Simulation summary

We ran r²SCAN+rVV10 with HSE06 band edges on tin substituting for sulfur (SnS) in B1 lead sulphide (remark: spin-orbit coupling matters here, and is left out; a lower state may be missing; a charge may not be stable; this method missed its lab check) and found that its acceptor ionization energy (0/-) is 0.36 eV, its trap depth E<sub>c</sub> − E<sub>t</sub> (0/-) is 0.44 eV, its trap level E<sub>t</sub> − E<sub>v</sub> (-/2-) is 0.38 eV and its trap depth E<sub>c</sub> − E<sub>t</sub> (-/2-) is 0.43 eV.
When a regular germanium-germanium bond near the interface of GeO<sub>2</sub> with (001) germanium (structural model 2) (0.0 Å into the Ge from interface 1, total charge 0, reaction: Ge-Ge + H2O → Ge-OH + H-Ge) is calculated with r²SCAN + transition-state theory with a kT/h prefactor (remark: one path at one site in one model; the bonds that change differ from those named; not checked against measurements), the log₁₀ of the forward reaction rate (s⁻¹) including zero-point energy at 125 °C is -7.3, the log₁₀ of the forward reaction rate (s⁻¹) including zero-point energy at 400 °C is 1.2, the common logarithm of the zero-point-corrected back-reaction rate in s⁻¹ at 125 °C is 0.7 and the common logarithm of the zero-point-corrected back-reaction rate in s⁻¹ at 400 °C is 5.9.
When Ge on La's site in hexagonal La2O3 (P-3m1) (net spin 0 μB at charge -1 and 1 μB at charge -2) is calculated with HISS (remark: one charge is never the lowest (negative U)), the ΔQ (-1/-2) is 7.70 amu^½ Å and the max. atomic displacement, -1/-2 is 0.88 Å.
We ran HSE06 on interstitial H near the interface of nitrided SiO2 on Si0.75Ge0.25(110) strained to Si (depth of 5.1 Å in amorphous SiO<sub>2</sub> from interface 2, 1 O neighbor(s) in charge state +1, 1 Si neighbor(s) in charge state -1) (remark: one site in one model; its depth differs with its charge) and found that its net magnetic moment (spin only) in charge state -1 is 0.00 μB, its H–Si bond length, the shortest bond of the H atom, in charge state -1 is 1.482 Å and its partial charge of the hydrogen atom from intrinsic atomic orbitals, charge state -1 is -0.21 e.